With HSE06, we obtain for a (100)-oriented Mg6SiSnGe surface [No. 44] (9.2 Å film) a computed smallest direct gap of 0.876 eV. With revPBE, we obtain for TiHfZrNbO8 [No. 47] a largest spin moment on one atom of 0.275 μB. With PW91, we obtain for HfZrSi2S2 [No. 74] (remark: doubtful: it includes the strain energy of another functional's geometry) an energy of mixing from ZrSiS and HfSiS in the P4/nmm structure of -0.113 meV/atom. With PBE, we obtain for a substitutional S impurity at the Cl site (S_Cl) (site 4 of 4) in Ba2Zr6BCl17 [No. 87] (1 in 17) (remark: doubtful) a net spin moment of the cell of 1 μB and a largest spin moment on one atom of 0.155 μB.